First-principles data

compound, symmetry, system, functional, result
ZrSnSe4 (zirconium tin selenide), -, nanosheet, hybrid DFT (HSE06), calculated bandgap energy 0.43 eV
BaAg2TiF8 (barium silver titanium fluoride), "P2/m, No. 10", "Ga at the Ti position (GaTi), 1-in-4 replacement", r2SCAN+D3(BJ)-ATM, M_tot per cell 1 μB; largest atomic spin magnetic moment 0.118 μB
Pt4Ag, I4/m, "(110) surface, 13.3 Å film", HISS+SOC, work function Φ 5.33 eV
MoN (molybdenum nitride), "P3m1, No. 156", "Ti at the Mo position (TiMo), 1-in-18 replacement", DFT-PBEsol, electronic DOS in a window of about ±0.4 eV centered on the Fermi energy 0.510 states/eV per atom